Computed values

r2SCAN run on RbNiO2 (I-42d) finished: valence-band-edge weight projected onto oxygen p orbitals = 52 %
r2SCAN run on Sr3Ga2O5Cl2 (I4/mmm) finished: valence-band-edge weight projected onto oxygen p orbitals = 96 %
r2SCAN+rVV10 run on Pb5O4S (P2_1/m) finished: valence-band-edge weight projected onto oxygen p orbitals = 47 %
r2SCAN+rVV10 run on BaCdOS (P63mc) finished: valence-band-edge weight projected onto oxygen p orbitals = 59 %